Computed values

the Mn$_{2}$Fe$_{5}$GaN$_{8}$(100) surface (space group #119) was studied in r2SCAN, where its work function equals 4.70 eV.
Within r2SCAN, the Th$_{2}$Se$_{3}$(100) surface (space group #62) is found to have a work function of 3.67 eV.